Formula  Symmetry  Method  k (film, λ = 248 nm)  Film refractive index at 248 nm
brannerite-type ZnV2O6  -  r2SCAN with the gap of HSE06, with independent particles  1.29  3.29
NpNiRu  Imma, orthorhombic  r2SCAN, with independent particles  3.05  1.72
SbP  R3m  r2SCAN+D4, with independent particles  2.44  1.36
alpha-FeF3  -  r2SCAN+U with the gap of HSE06, with independent particles  0.00  1.87
MnGa2  P4/mmm, tetragonal  r2SCAN, with independent particles  2.90  2.21
LaHg2Bi  P4/mmm, tetragonal  r2SCAN, with independent particles  2.13  1.35
InTaS2  P-6m2, hexagonal  r2SCAN, with independent particles  1.47  2.76
Fe2CuGe2  Pmma, orthorhombic  r2SCAN, with independent particles  2.20  2.12
CdMn2O4  I41/amd  r2SCAN with the gap of HSE06, with independent particles  0.46  2.61
L12 MnPt3  Pm-3m  r2SCAN, with independent particles  2.45  1.11
PrAsSe  P4/nmm, tetragonal  r2SCAN+rVV10, with independent particles  1.97  2.84
MnCo3Si4  R3, rhombohedral  r2SCAN, with independent particles  1.97  3.19
La2IrO6  P42/mnm  r2SCAN with the gap of HSE06, with independent particles  0.14  1.90
SnS2  Fd-3m  r2SCAN with the gap of HSE06, with independent particles  1.21  3.60
NiTiTeO6  P42nm, tetragonal  r2SCAN+U with the gap of HSE06, with independent particles  0.72  2.78
NaNdFeWO6  P21, monoclinic  r2SCAN+U with the gap of HSE06, with independent particles  0.48  2.81